α-aluminum oxide in R-3c, No. 167, N-N pair (N_O–N_O), charge +2, spin 1, about C1 symmetry, nucleus: Al with 4 O at 1.74 to 2.08 Å and 2 N at 1.94 to 2.08 Å, 1.94 Å from the atom with the most spin by DFT-HSE06 (remark: the isotropic part lacks core polarization) => smallest-magnitude principal component of A(²⁷Al) -0.89 MHz, principal ²⁷Al hyperfine coupling of second-largest magnitude -8.42 MHz, principal ²⁷Al hyperfine coupling of largest magnitude -10.2 MHz
wurtzite aluminum nitride, interstitial Al (Al_i), charge 0, spin 1/2, about Cs symmetry, nucleus: Al with 3 N at 1.89 to 1.94 Å and 1 Al at 2.30 Å, with the most spin by DFT-HSE06 (remark: the isotropic part lacks core polarization) => smallest-magnitude principal component of A(²⁷Al) 137 MHz, principal ²⁷Al hyperfine coupling of second-largest magnitude 144 MHz, principal ²⁷Al hyperfine coupling of largest magnitude 185 MHz